First-principles data

| crystal | case | functional | remark | formation energy with Fermi level at valence band top (charge 0) [eV] | formation energy with Fermi level at valence band top (charge -2) [eV] | formation energy with Fermi level in mid gap [eV] |
|---|---|---|---|---|---|---|
| hafnon (hafnium(IV) silicate) | Zn_{Hf}, growth conditions chosen to minimise the dopant's formation energy, chemical potentials of -2.3 eV (Zn) and -9.45 eV (Hf) referenced to the elements | r2SCAN with HSE06 band edges | not checked against measurements | 5.51 | 7.65 | 0.40 |